Calculated properties

Formula & Space group & Case & Theory & Remark & Result \\
\hline
B2FePt3 & Fmm2 & fixed FeNi3B2 cell & HISS & - & density of states within about 0.2 eV of the Fermi level 0.248 states/eV per atom; spin polarisation near the Fermi level 0.60 %; largest spin moment on one atom 2.581 μB \\
infinite-layer CaCuO2 & - & -0.75% strain applied along the [110] axis & WC & - & density of states within about 0.2 eV of the Fermi level 0.175 states/eV per atom; mean Fermi velocity 6.707 10⁵ m/s \\
Cu2TiAs2 & P-3m1 & on the lattice of Cu2HfAs2 & HSE06 & - & density of states within about 0.2 eV of the Fermi level 0.176 states/eV per atom \\
ErIr4Mn & F-43m & - & BLYP+U & not the ground state & density of states within about 0.2 eV of the Fermi level 2.646 states/eV per atom; spin polarisation near the Fermi level -67.81 %; largest spin moment on one atom 4.005 μB \\
RuZn2Zr3 & P4/mmm & - & PBEsol+SOC & - & density of states within about 0.2 eV of the Fermi level 0.460 states/eV per atom \\
As2CdSn2 & R-3m & - & r2SCAN+rVV10+SOC & - & density of states within about 0.2 eV of the Fermi level 0.262 states/eV per atom \\
Li2Ta3 & I4/mmm & - & HSE06 & - & density of states within about 0.2 eV of the Fermi level 0.587 states/eV per atom; shear modulus (Hill average) 30.23 GPa; Young's modulus (Hill average) 78.21 GPa; elastic constant C11 129.6 GPa; elastic constant C12 78.94 GPa; elastic constant C13 35.01 GPa \\
AsAuSb & P3m1 & - & HSE06 & - & density of states within about 0.2 eV of the Fermi level 0.372 states/eV per atom; mean Fermi velocity 10.56 10⁵ m/s \\
MnNi7 & Fm-3m & - & r2SCAN+rVV10 & - & density of states within about 0.2 eV of the Fermi level 0.889 states/eV per atom; spin polarisation near the Fermi level -69.06 %; largest spin moment on one atom 3.555 μB \\
AsGa3InSb3 & Cm & - & TPSS & - & density of states within about 0.2 eV of the Fermi level 0.404 states/eV per atom \\
L12 Rh3V & - & +1.5% strain applied along the [111] axis & rev-vdW-DF2 & - & density of states within about 0.2 eV of the Fermi level 0.622 states/eV per atom; mean Fermi velocity 4.739 10⁵ m/s; energy relative to the unstrained cell 4.490 meV/atom; uniaxial stress, positive in tension 7.034 GPa \\
Fe2GaNi & F-43m & - & r2SCAN+rVV10 & - & density of states within about 0.2 eV of the Fermi level 0.463 states/eV per atom; mean Fermi velocity 4.586 10⁵ m/s; spin polarisation near the Fermi level -20.60 %; largest spin moment on one atom 2.867 μB \\
TaRu5 & P-62m & - & r2SCAN+rVV10 & - & density of states within about 0.2 eV of the Fermi level 1.003 states/eV per atom \\
RuB (ruthenium monoboride) & Immm & - & MN15-L & - & density of states within about 0.2 eV of the Fermi level 0.293 states/eV per atom; mean Fermi velocity 6.578 10⁵ m/s \\
CuHfNbTa & F-43m & - & r2SCAN & - & density of states within about 0.2 eV of the Fermi level 0.795 states/eV per atom; mean Fermi velocity 3.583 10⁵ m/s; Drude plasma energy (mean over directions) 4.704 eV; resistivity times mean free path, ρλ (mean over directions) 9.706 10⁻¹⁶ Ω m² \\
D019 SnTi3 & - & - & r2SCAN+SOC & - & density of states within about 0.2 eV of the Fermi level 1.027 states/eV per atom \\
Cu2Ti & P6/mmm & - & MS2 & - & density of states within about 0.2 eV of the Fermi level 0.680 states/eV per atom; mean Fermi velocity 4.095 10⁵ m/s \\
CuHfPdRh & Pmmm & - & PBEsol & - & density of states within about 0.2 eV of the Fermi level 0.217 states/eV per atom; mean Fermi velocity 3.467 10⁵ m/s; shear modulus (Hill average) 93.16 GPa; Young's modulus (Hill average) 242.2 GPa; Drude plasma energy (mean over directions) 2.686 eV; resistivity times mean free path, ρλ (mean over directions) 41.22 10⁻¹⁶ Ω m² \\
Ag2Ga3 & P-3m1 & - & PBEsol & - & density of states within about 0.2 eV of the Fermi level 0.401 states/eV per atom \\
NaO3 (sodium ozonide) & P21 & +1% axial strain along [001] at fixed cross-section & OFR2 & - & density of states within about 0.2 eV of the Fermi level 1.157 states/eV per atom \\
AlCuNiZn & P4mm & fixed PdCuZnAl cell & HISS+SOC & - & density of states within about 0.2 eV of the Fermi level 0.250 states/eV per atom; mean Fermi velocity 11.39 10⁵ m/s \\
WPt2Cu & P4/mmm & - & LDA & - & density of states within about 0.2 eV of the Fermi level 0.444 states/eV per atom; mean Fermi velocity 5.599 10⁵ m/s; shear modulus (Hill average) 126.6 GPa; Young's modulus (Hill average) 330.2 GPa; elastic constant C11 485.8 GPa; elastic constant C12 140.4 GPa \\
delafossite CoO2Pt & - & +1.5% biaxial strain parallel to (10-10) & r2SCAN+SOC & doubtful: the average over energy may be far from the value at the Fermi level itself, and can even change the other way & density of states within about 0.2 eV of the Fermi level 0.131 states/eV per atom \\
AgSn2Te3 & Immm & +1% strain applied along the [010] axis & AM05 & - & density of states within about 0.2 eV of the Fermi level 0.401 states/eV per atom \\